We ran harmonic transition-state theory on RPBE//rev-vdW-DF2 on the reaction Al(CH3)2Cl* → Al(CH3)2* + Cl* on Al-terminated Al3Ta(110) precovered with 15.1 F per nm² (1.4 nm² cell) (remark: the surface itself rearranges; the layer rearranges into a lower form than its reference; the layer has a lower arrangement that the search missed; counts from the reactant's rearranged layer; the search may have missed a lower arrangement of the layer; may include a further rebuilding of the surface; may be too fast, as any rise to the separated fragments isn't counted) and found that its log10 k_fwd (s⁻¹) at 200 °C is 11.3, its log10 k_fwd (s⁻¹) at 300 °C is 11.5 and its log10 k_fwd (s⁻¹) at 400 °C is 11.7. When the Rh(100) surface reaction cyclo[CH(O)CHCH2CH2CHCH]* → 1,3-cyclohexadiene* + O* (chd: 1,3-cyclohexadiene) is calculated with harmonic transition-state theory on rev-vdW-DF2 (remark: this method missed its lab check on barriers), the log10 k_fwd (s⁻¹) at 200 °C is 4.7, the log10 k_fwd (s⁻¹) at 300 °C is 6.2, the log10 k_fwd (s⁻¹) at 400 °C is 7.3 and the log10 of the backward rate constant in site⁻¹ s⁻¹ at 300 °C and unit coverages is -0.9. We ran harmonic transition-state theory on RPBE//rev-vdW-DF2 on the reaction Sc(cyclo[C(CH2)CHCHCHCH])* → Sc* + cyclo[C(CH2)CHCHCHCH]* on Sc/Si-terminated ScSi(010) (axes c < a < b) and found that its log10 k_fwd (s⁻¹) at 200 °C is -6.9, its log10 k_fwd (s⁻¹) at 300 °C is -3.5, its log10 k_fwd (s⁻¹) at 400 °C is -1.1 and its log10 of the backward rate constant in site⁻¹ s⁻¹ at 300 °C and unit coverages is 6.1. When the reaction Hf(CH3O)(MeCp)2(NH3)* → Hf(CH3OH)(MeCp)2(NH2)* on Hf/N-terminated HfN(100) is calculated with harmonic transition-state theory on RPBE//rev-vdW-DF2 (remark: the path's real top is probably higher; only an estimate, as no saddle converged), the log10 k_fwd (s⁻¹) at 200 °C is 2.6, the log10 k_fwd (s⁻¹) at 300 °C is 4.2, the log10 k_fwd (s⁻¹) at 400 °C is 5.3 and the log10 of the reverse rate constant in s⁻¹ at 300 °C is 8.4. We ran harmonic transition-state theory on RPBE//rev-vdW-DF2 on Ni(CH2CHCH2)2* → Ni(CH2CHCH2)* + CH2CHCH2* on the (110) face of NiAl, Al/Ni-terminated, with 2.1 CH2CHCH2 nm⁻² preadsorbed (0.94 nm² cell) (remark: may be too fast, as any rise to the separated fragments isn't counted; the reactant is unbound in this method, so this means little) and found that its log10 k_fwd (s⁻¹) at 200 °C is 11.8, its log10 k_fwd (s⁻¹) at 300 °C is 12.2 and its log10 k_fwd (s⁻¹) at 400 °C is 12.4. We ran harmonic transition-state theory on r2SCAN+rVV10//rev-vdW-DF2 on the reaction Al(CH3CH(CH2)CH3)3* → Al(CH3CH(CH2)CH3)2* + CH3CH(CH2)CH3* on Al/Sc-terminated Al3Sc(111) precovered with 3.4 N(CH3)2 per nm² (2.03 nm² cell) (remark: the same calculation in rev-vdW-DF2 missed its lab check on clean surfaces' barriers; the layer rearranges into a higher form than its reference, and a lower one may exist; the barrier may be far too high, as the top wasn't joined to the reactant; getting through the layer probably has a higher barrier; no saddle, as the path falls straight to the products; may be too fast, as any rise to the separated fragments isn't counted) and found that its log10 k_fwd (s⁻¹) at 200 °C is 5.8, its log10 k_fwd (s⁻¹) at 300 °C is 6.6, its log10 k_fwd (s⁻¹) at 400 °C is 7.1 and its log10 of the reactive sticking coefficient at 300 °C, neglecting site blocking by the layer is -7.9. When the reaction Mo(CH2CHCHCH2)3* → Mo(CH2CHCHCH2)2* + CH2CHCHCH2* on Mo(110) is calculated with harmonic transition-state theory on RPBE//rev-vdW-DF2 (remark: the barrier may be far too high, as the path may not begin at the reactant's lowest pose; no saddle, as the path falls straight to the products), the log10 k_fwd (s⁻¹) at 200 °C is -1.9, the log10 k_fwd (s⁻¹) at 300 °C is 0.6 and the log10 k_fwd (s⁻¹) at 400 °C is 2.4. When chlorine transfer from adsorbed SiBr2Cl2 to the Si-terminated HfSi(210) surface (b < c < a setting) to form adsorbed SiBr2Cl is calculated with harmonic transition-state theory on rev-vdW-DF2 (remark: this method missed its lab check on barriers; the saddle is mainly another motion than the bond's breaking), the log10 k_fwd (s⁻¹) at 200 °C is 9.8, the log10 k_fwd (s⁻¹) at 300 °C is 10.3, the log10 k_fwd (s⁻¹) at 400 °C is 10.6, the log10 of the backward rate constant in site⁻¹ s⁻¹ at 300 °C and unit coverages is -10.8 and the log10 of the reactive uptake coefficient per gas-surface collision at T = 300 °C is -0.2. We ran harmonic transition-state theory on rev-vdW-DF2 on the reaction Ir(Cp)* + O* → Ir(cyclo[CCHCHCHCH])* + OH* on Ir(100) (remark: this method missed its lab check on barriers) and found that its log10 k_fwd (s⁻¹ per site, unit coverages) at 200 °C is -1.7, its log10 k_fwd (s⁻¹ per site, unit coverages) at 300 °C is 0.7 and its log10 k_fwd (s⁻¹ per site, unit coverages) at 400 °C is 2.4. When the surface step CHCHCCHCCHCH* → CHCHCCHC* + C2H2* on aluminum/copper-terminated η2-CuAl(001), cell axes b < c < a is calculated with harmonic transition-state theory on rev-vdW-DF2 (remark: this method missed its lab check on barriers), the log10 k_fwd (s⁻¹) at 200 °C is -9.4, the log10 k_fwd (s⁻¹) at 300 °C is -5.4, the log10 k_fwd (s⁻¹) at 400 °C is -2.7 and the log10 of the backward rate constant in site⁻¹ s⁻¹ at 300 °C and unit coverages is 3.3. When Al(CH3)2Cl2* dissociation to Al(CH3)2Cl* + Cl* on the (110) face of Al-terminated D0₂₃ (ZrAl3-type) ZrAl3 is calculated with harmonic transition-state theory on r2SCAN+rVV10//rev-vdW-DF2 (remark: the same calculation in rev-vdW-DF2 missed its lab check on barriers), the log10 k_fwd (s⁻¹) at 200 °C is 6.8, the log10 k_fwd (s⁻¹) at 300 °C is 7.8, the log10 k_fwd (s⁻¹) at 400 °C is 8.5 and the log10 of the backward rate constant in site⁻¹ s⁻¹ at 300 °C and unit coverages is 4.2. When the reaction Ru(Me-amd)2(CO)2* → Ru(CH3NC(CH3)NCH2)(Me-amd)(CO)2* + H* on Ru(10-15) precovered with 5.9 CH3 per nm² (1.69 nm² cell, Me-amd: N,N'-dimethylacetamidinate) is calculated with harmonic transition-state theory on RPBE//rev-vdW-DF2 (remark: the layer rearranges into a higher form than its reference, and a lower one may exist; the search may have missed a lower arrangement of the layer; may be too fast, as any rise to the separated fragments isn't counted; the reactant is unbound in this method, so this means little), the log10 k_fwd (s⁻¹) at 200 °C is 4.6, the log10 k_fwd (s⁻¹) at 300 °C is 6.2 and the log10 k_fwd (s⁻¹) at 400 °C is 7.3. When the bond scission of adsorbed NH2N that gives NHN* and H* on platinum (111) is calculated with harmonic transition-state theory on r2SCAN+rVV10//rev-vdW-DF2 (remark: the same calculation in rev-vdW-DF2 missed its lab check on barriers), the log10 k_fwd (s⁻¹) at 200 °C is 4.3, the log10 k_fwd (s⁻¹) at 300 °C is 5.9, the log10 k_fwd (s⁻¹) at 400 °C is 7.0 and the log10 of the backward rate constant in site⁻¹ s⁻¹ at 300 °C and unit coverages is 4.8. When the reaction Mo((CH3)3CN)2(N(CH3)2)2* → Mo(CH3C(CH2)(CH3)N)((CH3)3CN)(N(CH3)2)2* + H* on Si-terminated tetragonal MoSi2(112) precovered with 4.8 Cl per nm² (1.65 nm² cell) is calculated with harmonic transition-state theory on r2SCAN+rVV10//rev-vdW-DF2 (remark: the same calculation in rev-vdW-DF2 missed its lab check on clean surfaces' barriers; the surface itself rearranges; the layer rearranges into a higher form than its reference, and a lower one may exist; may be too fast, as any rise to the separated fragments isn't counted), the log10 k_fwd (s⁻¹) at 200 °C is -10.9, the log10 k_fwd (s⁻¹) at 300 °C is -6.7, the log10 k_fwd (s⁻¹) at 400 °C is -3.8 and the log10 of the reactive sticking coefficient at 300 °C, neglecting site blocking by the layer is -12.3. When H2O* + I* → HI* + OH* on CoSi2(110) (Co/Si termination) is calculated with harmonic transition-state theory on RPBE//rev-vdW-DF2, the log10 k_fwd (s⁻¹ per site, unit coverages) at 200 °C is 5.8, the log10 k_fwd (s⁻¹ per site, unit coverages) at 300 °C is 6.8, the log10 k_fwd (s⁻¹ per site, unit coverages) at 400 °C is 7.5 and the log10 of the backward rate constant in site⁻¹ s⁻¹ at 300 °C and unit coverages is 10.7. We ran harmonic transition-state theory on r2SCAN+rVV10//rev-vdW-DF2 on the reaction C2H2* → 2 CH* on Si/Ti-terminated C54-TiSi2(131) (axes a < b < c) (remark: the same calculation in rev-vdW-DF2 missed its lab check on barriers) and found that its log10 k_fwd (s⁻¹) at 200 °C is 2.0, its log10 k_fwd (s⁻¹) at 300 °C is 4.0, its log10 k_fwd (s⁻¹) at 400 °C is 5.4, its log10 of the backward rate constant in site⁻¹ s⁻¹ at 300 °C and unit coverages is 1.1 and its log10 of the reactive uptake coefficient per gas-surface collision at T = 300 °C is 0.0. We ran harmonic transition-state theory on rev-vdW-DF2 on the reaction Ru(chd)(CO)3* → Ru(chd)(CO)2* + CO* on Ru/Si-terminated CsCl-type RuSi(110) (chd: 1,3-cyclohexadiene) (remark: this method missed its lab check on barriers) and found that its log10 k_fwd (s⁻¹) at 200 °C is 10.0, its log10 k_fwd (s⁻¹) at 300 °C is 10.5, its log10 k_fwd (s⁻¹) at 400 °C is 10.9, its log10 of the backward rate constant in site⁻¹ s⁻¹ at 300 °C and unit coverages is -0.5 and its log10 of the reactive uptake coefficient per gas-surface collision at T = 300 °C is 0.0. When the reaction SiIOC(CH3)(CHC(CH3)(O))* → acac* + SiI* on Ni/Si-terminated NiSi(010) (axes b < a < c) (acac: acetylacetonate) is calculated with harmonic transition-state theory on RPBE//rev-vdW-DF2, the log10 k_fwd (s⁻¹) at 200 °C is 12.5, the log10 k_fwd (s⁻¹) at 300 °C is 12.6, the log10 k_fwd (s⁻¹) at 400 °C is 12.6 and the log10 of the backward rate constant in site⁻¹ s⁻¹ at 300 °C and unit coverages is 7.6. We ran harmonic transition-state theory on r2SCAN+rVV10//rev-vdW-DF2 on the splitting of surface-bound WOCl4 into adsorbed WOCl3 and one chlorine adatom on the silicon-terminated (112) face of tetragonal WSi2 precovered with 7.2 hydrogen atoms per square nanometer (1.24 nm² cell) (remark: the same calculation in rev-vdW-DF2 missed its lab check on clean surfaces' barriers; the layer rearranges into a higher form than its reference, and a lower one may exist; DFT didn't follow the whole path; may be too fast, as any rise to the separated fragments isn't counted) and found that its log10 k_fwd (s⁻¹) at 200 °C is 5.2, its log10 k_fwd (s⁻¹) at 300 °C is 6.5 and its log10 k_fwd (s⁻¹) at 400 °C is 7.5. We ran harmonic transition-state theory on RPBE//rev-vdW-DF2 on the reaction SiHCl3* → SiHCl2* + Cl* on Co/Si-terminated CoSi(100) precovered with 3.2 Me-amd per nm² (1.56 nm² cell, Me-amd: N,N'-dimethylacetamidinate) (remark: the layer has a lower arrangement that the search missed; the barrier may be too low, as DFT didn't follow the whole path) and found that its log10 k_fwd (s⁻¹) at 200 °C is 0.3, its log10 k_fwd (s⁻¹) at 300 °C is 2.4, its log10 k_fwd (s⁻¹) at 400 °C is 3.9 and its log10 of the reactive sticking coefficient at 300 °C, neglecting site blocking by the layer is -14.4. When Al(CH3)Cl2(ads) → AlCl2(ads) + CH3(ads) on mixed-terminated (Al/Ru) RuAl(110) is calculated with harmonic transition-state theory on rev-vdW-DF2 (remark: this method missed its lab check on barriers), the log10 k_fwd (s⁻¹) at 200 °C is 9.3, the log10 k_fwd (s⁻¹) at 300 °C is 9.8, the log10 k_fwd (s⁻¹) at 400 °C is 10.2, the log10 of the backward rate constant in site⁻¹ s⁻¹ at 300 °C and unit coverages is 10.2 and the log10 of the reactive uptake coefficient per gas-surface collision at T = 300 °C is 0.0. When the reaction SiH3N(CH3)2* → N(CH3)2* + SiH3* on Si-terminated PtSi(011) (axes b < a < c) precovered with 3.8 CH3 per nm² (1.58 nm² cell) is calculated with harmonic transition-state theory on optB88-vdW//rev-vdW-DF2 (remark: the same calculation in rev-vdW-DF2 missed its lab check on clean surfaces' barriers; may be too fast, as any rise to the separated fragments isn't counted), the log10 k_fwd (s⁻¹) at 200 °C is 8.2, the log10 k_fwd (s⁻¹) at 300 °C is 8.9 and the log10 k_fwd (s⁻¹) at 400 °C is 9.4. We ran harmonic transition-state theory on optB88-vdW//rev-vdW-DF2 on the reaction Rh(cyclo[CCHCHCHCH])(C2H4)2* → Rh(C2H4)2* + cyclo[CCHCHCHCH]* on Si-terminated MnP-type RhSi(011) (axes b < a < c) (remark: the same calculation in rev-vdW-DF2 missed its lab check on barriers; an adsorbate's ring lies on the surface, and has nearly left its metal; the saddle has no imaginary mode on a rigid slab; the barrier may be too low, as DFT didn't follow the whole path) and found that its log10 k_fwd (s⁻¹) at 200 °C is 3.7, its log10 k_fwd (s⁻¹) at 300 °C is 5.2 and its log10 k_fwd (s⁻¹) at 400 °C is 6.2. We ran harmonic transition-state theory on r2SCAN+rVV10//rev-vdW-DF2 on the reaction Cu(hfac)(cod)* → Cu(cyclo[CCH2CH2CHCHCH2CH2CH])(hfac)* + H* on Al-terminated θ-CuAl2(001) precovered with 13.7 H per nm² (1.83 nm² cell, cod: 1,5-cyclooctadiene, hfac: hexafluoroacetylacetonate) (remark: the same calculation in rev-vdW-DF2 missed its lab check on clean surfaces' barriers; the surface itself rearranges; the layer rearranges into a higher form than its reference, and a lower one may exist; an adsorbed state may be short-lived; it may split as it lands; the barrier may be too high, as the path starts above the reactants' lowest state; may include a further rebuilding of the surface; a lower path, on which other bonds change too, may exist; may be too fast, as any rise to the separated fragments isn't counted) and found that its log10 k_fwd (s⁻¹) at 200 °C is -19.3, its log10 k_fwd (s⁻¹) at 300 °C is -13.7 and its log10 k_fwd (s⁻¹) at 400 °C is -9.8. When the reaction Ti(CH3)Cl3* → Ti(CH2)Cl3* + H* on Al-terminated γ-TiAl(110) precovered with 6.6 C2H5 per nm² (1.37 nm² cell) is calculated with harmonic transition-state theory on RPBE//rev-vdW-DF2 (remark: the surface itself rearranges; an adsorbed state may be short-lived; the layer rearranges into a higher form than its reference, and a lower one may exist; may include a further rebuilding of the surface; may be too fast, as any rise to the separated fragments isn't counted; the reactant is unbound in this method, so this means little), the log10 k_fwd (s⁻¹) at 200 °C is -25.6, the log10 k_fwd (s⁻¹) at 300 °C is -19.1 and the log10 k_fwd (s⁻¹) at 400 °C is -14.5. When SiClOCH(CH3)2(ads) → CH3CH(CH3)O(ads) + SiCl(ads) on mixed-terminated (Si/Ti) Ti5Si3(0001) is calculated with harmonic transition-state theory on optB88-vdW//rev-vdW-DF2 (remark: the same calculation in rev-vdW-DF2 missed its lab check on barriers; the program warned about an electronic state; the barrier may be too low, as DFT didn't follow the whole path), the log10 k_fwd (s⁻¹) at 200 °C is 7.1, the log10 k_fwd (s⁻¹) at 300 °C is 8.2, the log10 k_fwd (s⁻¹) at 400 °C is 9.0 and the log10 of the backward rate constant in site⁻¹ s⁻¹ at 300 °C and unit coverages is 2.3. When the reaction Si2H6* → SiH3SiH2* + H* on Si-terminated IrSi(011) (axes b < a < c) precovered with 4.4 PF3 per nm² (1.57 nm² cell) is calculated with harmonic transition-state theory on RPBE//rev-vdW-DF2 (remark: the saddle has no imaginary mode on a rigid slab; the reactant is unbound in this method, so this means little), the log10 k_fwd (s⁻¹) at 200 °C is 0.1, the log10 k_fwd (s⁻¹) at 300 °C is 1.7 and the log10 k_fwd (s⁻¹) at 400 °C is 2.8. When the elementary step Si(CH3)3(N(C(CH3)(NCH3))(CH3))(ads) → Me-amd(ads) + Si(CH3)3(ads) on the Ni(111) surface (Me-amd: N,N'-dimethylacetamidinate) is calculated with harmonic transition-state theory on rev-vdW-DF2 (remark: this method missed its lab check on barriers), the log10 k_fwd (s⁻¹) at 200 °C is 3.6, the log10 k_fwd (s⁻¹) at 300 °C is 5.3, the log10 k_fwd (s⁻¹) at 400 °C is 6.4, the log10 of the backward rate constant in site⁻¹ s⁻¹ at 300 °C and unit coverages is -2.4 and the log10 of the reactive uptake coefficient per gas-surface collision at T = 300 °C is -3.6. We ran harmonic transition-state theory on RPBE//rev-vdW-DF2 on the dissociation of adsorbed AlCl3 into adsorbed AlCl2 and Cl on the Br-covered, Al-terminated Al3Ti(110) surface (8.6 Br nm⁻²) (1.4 nm² cell) (remark: the surface itself rearranges; the layer has a lower arrangement that the search missed; the layer rearranges into a higher form than its reference, and a lower one may exist; may include a further rebuilding of the surface; only an estimate, as no saddle converged; may be too fast, as any rise to the separated fragments isn't counted) and found that its log10 k_fwd (s⁻¹) at 200 °C is -4.1, its log10 k_fwd (s⁻¹) at 300 °C is -1.3 and its log10 k_fwd (s⁻¹) at 400 °C is 0.6.